Computed values

| Crystal | Space group | Functional | Remark | ΔE_mix vs. C2/m Ir₃Se₂Te₄ and C2/m Ir₃S₂Te₄ [meV per atom] |
|---|---|---|---|---|
| Ir₃SeSTe₄ | Cm | MS1 | doubtful: it includes the strain energy of another functional's geometry | 0.866 |